Simulation summary

Compound & Symmetry & System & Method & Remark & Calculated electronic band gap [eV] \\
\hline
ordered MgTe$_{0.5}$Se$_{0.5}$ & P4/mmm, #123 & - & r2SCAN+rVV10 & - & 1.26 \\
CuPd$_{6}$AuSn$_{4}$ & P$\bar{3}$m1, #164 & (10$\bar{1}$0)-oriented surface, thickness t = 3.9 Å & r²SCAN & - & 0.00 \\
Y$_{2}$PdAs$_{2}$ & P6$_{3}$mc, #186 & (11$\bar{2}$0)-oriented surface, thickness t = 6.4 Å & HSE & - & 0.40 \\
Sr$_{2}$IrN$_{2}$ & I4/mmm, #139 & (001)-oriented surface, thickness t = 18.6 Å & GGA-PBEsol & - & 0.00 \\
Ca$_{5}$Mg$_{4}$Y & P4/mmm, #123 & - & HSE12s & - & 0.00 \\
Pb$_{4}$SnSTe$_{4}$ & Cm, #8 & (010)-oriented surface, thickness t = 4.6 Å & GGA-PBEsol & - & 1.12 \\
Cd$_{2}$Mg$_{3}$HgZn$_{2}$S$_{8}$ & C2, #5 & - & HSE & - & 2.77 \\
ordered Zr$_{0.8}$Ti$_{0.2}$N & I4/m, #87 & (110)-oriented surface, thickness t = 10.0 Å & GGA-PBEsol & - & 0.00 \\
NiCuIn$_{4}$ & - & (101) slab, roughly 7 Å in thickness, corresponding to a {111} face of the cubic parent & HSE & - & 0.00 \\
HoOH & F-43m & - & HISS & - & 5.66 \\
Co$_{4}$Ni$_{3}$ & P6$_{3}$/m, #176 & (0001)-oriented surface, thickness t = 4.0 Å & HSE & - & 0.00 \\
PdAgF$_{4}$ & C2/m, #12 & - & HSE & - & 0.00 \\
Ti$_{5}$Te & Cmmm, #65 & - & HSE03 & - & 0.00 \\
InGa$_{4}$As$_{4}$Sb & Imm2, #44 & - & HSE & - & 0.61 \\
LaAgO & P4/nmm, #129 & (100)-oriented surface, thickness t = 12.0 Å & MS0 & - & 0.00 \\
K$_{2}$VCl$_{3}$F & Immm, #71 & (010)-oriented surface, thickness t = 7.3 Å & HSE12s & not the ground state & 3.42 \\